Calculated properties

formula, symmetry, functional, remark, E_f [eV/atom]
Sn4Cu3Au, "Cmce, #64", PET-OMat-S (machine-learned potential), -, -0.07
In4Ga2P3As3, Cm, DFT (PBEsol), -, -0.23
MnP-type PdGe, Pnma, DFT (PBE), doubtful: it includes the strain energy of another functional's geometry, -0.44
Fe2As, "P4/nmm, #129", SevenNet-l3i5 (machine-learned potential), -, -0.14